DFT results

Formula & Space group & System & Functional & Result \\
\hline
Be3Pt2Se5 & I-4m2 & temperature: 300 & DFT (r2SCAN) & four-phonon scattering fraction for heat-carrying modes at 300 K from the Boltzmann transport equation with r2SCAN 6 %; phonon mean free path at 50% cumulative lattice thermal conductivity at 300 K (BTE, r2SCAN) 120.2 nm \\
ZrTe2Se & P21/m & - & r2SCAN+D4 & ρ$_{calc}$ 6.21 g/cm^3; formation energy with respect to competing phases 46 meV per atom; Fermi-level density of states 0.12 per eV per atom \\
TiAl3-type Ga$_3$Ta & - & - & DFT (PBEsol) & formation energy from the elements -0.23 eV atom⁻¹ \\
Zr6BiSb & Pm-3 & - & isotropic Eliashberg theory in PBEsol & superconducting critical temperature T$_c$ from the isotropic Eliashberg equations 12.0 K \\
ordered K$_{0.5}$Na$_{0.5}$N$_3$ & P4/mcc, no. 124 & - & DFT (PBEsol) & formation energy from the elements -0.16 eV atom⁻¹ \\
SrLiP & P6$_3$/mmc, no. 194 & - & r2SCAN+rVV10 & ρ$_{calc}$ 3.16 g/cm^3; formation energy with respect to competing phases -71 meV per atom; cohesion energy 3.54 eV atom⁻¹ \\
CsCl-type CdTm & - & - & DFT (r2SCAN) & formation energy from the elements -0.38 eV atom⁻¹ \\
Sb$_2$S$_3$ & P2$_1$/m, no. 11 & - & DFT (r2SCAN) & net magnetic moment μ 0.00 Bohr magnetons per atom \\